Computed values

crystal	symmetry	theory	modulus of elasticity in shear [GPa]	E [GPa]
CuTiO3 (copper titanium oxide)	P1	r2SCAN+U	93	241
Sr3V4O12	Im-3m	r2SCAN	132	326
TiMnSb (titanium manganese antimonide)	P4/nmm	r2SCAN	42	109
Ta-Mo-Fe compound Ta2MoFe6	P6_3/mmc	r2SCAN	112	282
V-Mn compound VMn	Pm-3m	r2SCAN	81	187
Na2Mn2GaTe5	C2	r2SCAN	7	18
Ba3Ti4O9 (barium titanium oxide)	C2	r2SCAN+U	61	158
SrAs2O6	P-31m	r2SCAN+rVV10	67	172
SrCrC2 (strontium chromium carbide)	P6_3/mmc	PBEsol	96	231
Zr-Co-Ni compound ZrCoNi4	P6_3mc	r2SCAN	87	227
NaMoO2 (sodium molybdenum oxide)	R-3m	r2SCAN+U	58	148
BaFeCo8Si4	I4/mcm	r2SCAN	66	173
Li2AgAsS4	I-4	r2SCAN	14	38
Mn-Pd compound Mn4Pd	I4/m	r2SCAN	55	138
NaFe4In2SbO12	Pmna	r2SCAN+U	71	187
Fe2Si2O7	C2/m	r2SCAN+U	76	201